{"formula": "tetragonal Hf3Ni4Bi4", "sg": "I-42m, No. 121", "xc": "r2SCAN + SOC", "valence spin splitting [meV]": 31, "valence spin splitting coefficient α [eV Å]": 0.53, "conduction spin splitting [meV]": 13, "conduction spin splitting coefficient α [eV Å]": 0.43}